Calculated properties

When Ba2AuO2I (R-3m) is calculated with MACE-MPA-0 (machine-learned potential), the K0 is 39 GPa.

When Se substituting for Te in Y2BiTe (R-3m) (1 in 7) is calculated with HSE, the DOS within ~0.4 eV of EF is 0.360 states/eV per atom.

When intermetallic VMoFe2(110) surface (P4/mmm) (3.9 Å slab) is calculated with r²SCAN (remark: doubtful), the workfunction is 4.0 eV.

When PdPt3P2Te6 (C2/m) is calculated with r²SCAN+D3(BJ)-ATM, the DOS within ~0.4 eV of EF is 0.324 states/eV per atom and the E_mix (ref. Pd2PTe3 and Pt2PTe3, both P-3m1) is 3.960 meV/atom.